First-principles data

With r2SCAN+rVV10, we obtain for Sc$_4$SeS$_5$ (No. 47) an enthalpy of formation of -2.16 eV atom⁻¹. With DFT (r2SCAN), we obtain for CoAu3 (P-6m2) an enthalpy of formation of 0.15 eV atom⁻¹. With DFT (r2SCAN), we obtain for Nb$_4$Ga$_2$C (No. 227) an enthalpy of formation of -0.49 eV atom⁻¹. With DFT (r2SCAN), we obtain for CsZn2GeP3 (Ama2) an enthalpy of formation of -0.39 eV atom⁻¹.